DFT results

When polar orthorhombic HfO2 (space group Pca2_1) with 3.12% of the cations replaced by Lu and 3.12% by Ta (zero external stress, one special quasi-random Hf30LuTaO64 cell, domain-wall-free switching with interchange of the spacer and polar layers) is calculated with r2SCAN+rVV10 (remark: this method missed its lab check; another path to the same state is lower; real films switch at far lower fields), the intrinsic coercive field from the path's steepest slope (forward) is 16.2 MV/cm and the intrinsic coercive field from the path's steepest slope (backward) is 16.4 MV/cm. We ran DFT (PBEsol) on Pca2₁ ZrO2 with 6.25% Gd on cation sites and 3.12% F on anion sites (zero external stress, one special quasi-random Zr30Gd2O62F2 cell, domain-wall-free switching with interchange of the spacer and polar layers) (remark: the same calculation in r2SCAN+rVV10 missed its lab check; real films switch at far lower fields) and found that its intrinsic coercive field from the path's steepest slope (forward) is 8.9 MV/cm and its intrinsic coercive field from the path's steepest slope (backward) is 5.2 MV/cm.